AlH3(N(CH3)3) adsorbed on Al-terminated RuAl(100) precovered with 1.9 chd per nm², 1.61 nm² cell, chd: 1,3-cyclohexadiene by r2SCAN+rVV10//rev-vdW-DF2 (remark: the same calculation in rev-vdW-DF2 missed its lab check on clean surfaces; the clean surface's cell may differ in width) => shift in adsorption energy vs. the clean surface (positive if weaker) -0.19 eV
O vacancy near an interface of the Hf0.5Zr0.5O2/SiO2/Si(001) stack, 1.0 Å into the amorphous SiO2 from interface 4, the lower (001) face of Si against SiO2, at a site bonded to 2 Si by DFT-r2SCAN (remark: one site in one model; shallow levels aren't counted) => Fermi-level-independent charge state within the band gap of Si 0.00 e
β-ZrF4(100) with one added ZrF4 unit, ligand transfer F* + AlCl(CH3)2 → Cl* + AlF(CH3)2, which hands Cl to the added Zr atom (originally bonded to 6 F; already with 1 Cl in place of as many F), 1.54 nm² cell by r2SCAN+rVV10 => Bader charge of the reacting Zr atom at the transition state 2.76 e, Bader charge of the reacting F atom at the transition state -0.71 e, Bader charge of the reacting Al atom at the transition state 2.37 e, Bader charge of the reacting Cl atom at the transition state -0.65 e
C-type Y2O3, H interstitial (H_i), net spin 0 μB at charge +1 and 1 μB at charge 0 by HISS + one-dimensional multiphonon theory with HSE06 coupling (remark: one charge is never the lowest (negative U); from an extrapolated curve; such values missed their lab check badly, and real capture can be far faster) => electron capture cross section by direct multiphonon emission at 300 K for the defect in charge state +1 2.6e-14 cm²
LaCl3(10-10), reaction La(PF3)* + PF3(g) → La(PF3)2* at a top La atom (originally bonded to 8 Cl), 1.96 nm² cell by rev-vdW-DF2//r2SCAN+rVV10 (remark: not checked against measurements; a state may be metastable) => ligand uptake energy (negative = exothermic) 0.72 eV
cubic ordered Mg0.75Cd0.25Te (space group P-43m), Si interstitial (Si_i), an ordered alloy by DD-RSH-CAM (remark: the guest may have taken a host atom's site) => d_NN(Si–Te) at q = +4 2.52 Å
surface reaction O2(ads) → 2 O(ads) on O-precovered tetragonal WSi2(112) (Si termination, 12.9 O/nm²), 1.24 nm² cell by harmonic transition-state theory on optB88-vdW//rev-vdW-DF2 (remark: the same calculation in rev-vdW-DF2 missed its lab check on clean surfaces' barriers; the surface itself rearranges; the layer rearranges into a higher form than its reference, and a lower one may exist; may include a further rebuilding of the surface) => lg(k_rev/s⁻¹) at 300 °C, site-normalised, unit coverages -28.7
SiH(CH3)3(ads) → Si(CH3)3(ads) + H(ads) on Me-amd-precovered (2.5 nm⁻²) Ir(111), 1.61 nm² cell, Me-amd: N,N'-dimethylacetamidinate by harmonic transition-state theory on RPBE//rev-vdW-DF2 (remark: the path may rise further; only an estimate, as no saddle converged; may be too fast, as any rise to the separated fragments isn't counted; the reactant is unbound in this method, so this means little) => log10(k_f/s⁻¹) at 200 °C 12.3, log10(k_f/s⁻¹) at 300 °C 12.3, log10(k_f/s⁻¹) at 400 °C 12.4